According to r2SCAN, TlGdW2O8 in I-4 has a calculated density of 8.14 g/cm3, an energy above the lowest-energy combination of other phases of 95 meV atom⁻¹ and a cohesive energy of the solid of 6.19 eV atom⁻¹. At the r2SCAN level, trigonal Sr2Hf6N9 in #162 shows a calculated density of 9.66 g/cm3, an energy above the lowest-energy combination of other phases of -3 meV atom⁻¹, a cohesive energy of the solid of 6.82 eV atom⁻¹ and a D(E_F) of 0.16 per eV per atom. According to r2SCAN, orthorhombic CsNbBAsO6 in #33 has a calculated density of 4.33 g/cm3, an energy above the lowest-energy combination of other phases of 2 meV atom⁻¹ and a cohesive energy of the solid of 5.69 eV atom⁻¹. At the r2SCAN level, orthorhombic PrNi in #63 shows a calculated density of 7.44 g/cm3, an energy above the lowest-energy combination of other phases of -12 meV atom⁻¹ and a D(E_F) of 0.78 per eV per atom. At the r2SCAN level, tetragonal Cd2SnSiP4 in #82 shows a calculated density of 4.41 g/cm3, an energy above the lowest-energy combination of other phases of 4 meV atom⁻¹ and a cohesive energy of the solid of 3.18 eV atom⁻¹. At the r²SCAN+rVV10 level, ScHf2Ge4VSe12 in P3 shows a calculated density of 5.77 g/cm3, an energy above the lowest-energy combination of other phases of 56 meV atom⁻¹, a cohesive energy of the solid of 4.46 eV atom⁻¹ and a D(E_F) of 0.23 per eV per atom. At the r2SCAN level, tetragonal Ba4SrAu2O8 in #139 shows a calculated density of 7.52 g/cm3, an energy above the lowest-energy combination of other phases of 37 meV atom⁻¹ and a cohesive energy of the solid of 4.71 eV atom⁻¹. According to r2SCAN, Re3TcC2 in P63/mmc has a calculated density of 16.45 g/cm3, an energy above the lowest-energy combination of other phases of -4 meV atom⁻¹, a cohesive energy of the solid of 7.44 eV atom⁻¹ and a D(E_F) of 0.26 per eV per atom. At the r²SCAN+U level, tetragonal Ba2YCu3O6 in #123 shows a calculated density of 6.12 g/cm3 and an energy above the lowest-energy combination of other phases of -10 meV atom⁻¹. Experiment gives Ba2YCu3O6 (P4/mmm) a density of 6.19 g/cm³ (tetragonal oxygen-defect perovskite, single crystal, X-ray density from cell, single-crystal X-ray diffraction). According to r2SCAN, triclinic HfNbO3N in #2 has a calculated density of 8.26 g/cm3, an energy above the lowest-energy combination of other phases of 63 meV atom⁻¹ and a cohesive energy of the solid of 7.18 eV atom⁻¹. At the r²SCAN+rVV10 level, hexagonal ScZrBi2 in #187 shows a calculated density of 8.58 g/cm3, an energy above the lowest-energy combination of other phases of 50 meV atom⁻¹, a cohesive energy of the solid of 4.46 eV atom⁻¹ and a D(E_F) of 0.47 per eV per atom. At the r2SCAN level, Y2Nb3Ge4 in Pnma shows a calculated density of 7.29 g/cm3, an energy above the lowest-energy combination of other phases of -84 meV atom⁻¹, a cohesive energy of the solid of 5.60 eV atom⁻¹ and a D(E_F) of 0.33 per eV per atom. At the r2SCAN level, hexagonal WRe2C2 in #194 shows a calculated density of 17.40 g/cm3, an energy above the lowest-energy combination of other phases of 26 meV atom⁻¹, a cohesive energy of the solid of 7.75 eV atom⁻¹ and a D(E_F) of 0.23 per eV per atom. According to r2SCAN, cubic Th in #225 has a calculated density of 12.04 g/cm3, a cohesive energy of the solid of 5.94 eV atom⁻¹ and a D(E_F) of 1.155 per eV per atom. In experiments on it, the density is 11.72 g/cm³ (given as specific gravity) and the cohesive energy is 6.2 eV per atom. According to r²SCAN+rVV10, Be2GaAlSbAsTe2 in P21 has a calculated density of 4.90 g/cm3, an energy above the lowest-energy combination of other phases of 52 meV atom⁻¹ and a cohesive energy of the solid of 3.56 eV atom⁻¹. At the r2SCAN level, orthorhombic BaTiO3 in #20 shows a calculated density of 5.66 g/cm3 and a cohesive energy of the solid of 6.41 eV atom⁻¹. When BaTiO3 (tetragonal, P4mm) is measured, the density is 6.08 g/cm³ (293 K). According to r2SCAN, TaAsO4 in I-4 has a calculated density of 5.98 g/cm3 and a cohesive energy of the solid of 5.97 eV atom⁻¹. According to r2SCAN, tetragonal Co9S4 in #87 has a calculated density of 6.53 g/cm3, an energy above the lowest-energy combination of other phases of 161 meV atom⁻¹, a cohesive energy of the solid of 4.33 eV atom⁻¹ and a D(E_F) of 0.52 per eV per atom. According to r2SCAN, monoclinic CuAlZrSiN4 in #7 has a calculated density of 4.85 g/cm3, an energy above the lowest-energy combination of other phases of 142 meV atom⁻¹ and a cohesive energy of the solid of 5.79 eV atom⁻¹. At the r2SCAN level, triclinic Cu2InAlSe3S in #1 shows a calculated density of 5.04 g/cm3, an energy above the lowest-energy combination of other phases of 25 meV atom⁻¹ and a cohesive energy of the solid of 3.73 eV atom⁻¹. According to r²SCAN+D4, AsTe2 in C2/m has a calculated density of 6.00 g/cm3, an energy above the lowest-energy combination of other phases of 71 meV atom⁻¹ and a D(E_F) of 0.18 per eV per atom. At the PBEsol level, rhombohedral RuRh4Pd2 in #166 shows a calculated density of 12.51 g/cm3, an energy above the lowest-energy combination of other phases of 32 meV atom⁻¹ and a D(E_F) of 1.56 per eV per atom. At the r2SCAN level, orthorhombic Sc2ZrGe3 in #62 shows a calculated density of 5.84 g/cm3, an energy above the lowest-energy combination of other phases of 17 meV atom⁻¹, a cohesive energy of the solid of 5.10 eV atom⁻¹ and a D(E_F) of 0.39 per eV per atom. According to r2SCAN, Ti8Fe8Co15 in F-43m has a calculated density of 7.31 g/cm3, an energy above the lowest-energy combination of other phases of 53 meV atom⁻¹, a cohesive energy of the solid of 4.96 eV atom⁻¹ and a D(E_F) of 0.50 per eV per atom. According to r2SCAN, rhombohedral MgGa2GeO6 in #146 has a calculated density of 5.76 g/cm3, an energy above the lowest-energy combination of other phases of 47 meV atom⁻¹ and a cohesive energy of the solid of 5.00 eV atom⁻¹. According to r2SCAN, cubic MgMnIrSn in #216 has a calculated density of 9.84 g/cm3, a cohesive energy of the solid of 4.08 eV atom⁻¹ and a D(E_F) of 0.193 per eV per atom. According to r²SCAN+U, Ca10FeMo9O40 in I-4 has a calculated density of 4.20 g/cm3 and an energy above the lowest-energy combination of other phases of 26 meV atom⁻¹. At the r2SCAN level, wurtzite-derived CdSnN2 shows a calculated density of 6.89 g/cm3, an energy above the lowest-energy combination of other phases of 117 meV atom⁻¹ and a cohesive energy of the solid of 3.37 eV atom⁻¹. At the r2SCAN level, Nb8Ga3C7 in R-3m shows a calculated density of 7.32 g/cm3, an energy above the lowest-energy combination of other phases of 27 meV atom⁻¹, a cohesive energy of the solid of 6.84 eV atom⁻¹ and a D(E_F) of 0.34 per eV per atom. At the r2SCAN level, hexagonal Ta2PtAl3 in #194 shows a calculated density of 11.47 g/cm3, an energy above the lowest-energy combination of other phases of -63 meV atom⁻¹, a cohesive energy of the solid of 6.09 eV atom⁻¹ and a D(E_F) of 0.28 per eV per atom. At the r2SCAN level, half-Heusler TiPtGe in F-43m shows a calculated density of 9.97 g/cm3, an energy above the lowest-energy combination of other phases of -232 meV atom⁻¹ and a cohesive energy of the solid of 5.72 eV atom⁻¹. According to r²SCAN+rVV10, tetragonal CsAcO2 in #129 has a calculated density of 6.29 g/cm3, an energy above the lowest-energy combination of other phases of 146 meV atom⁻¹ and a cohesive energy of the solid of 5.24 eV atom⁻¹.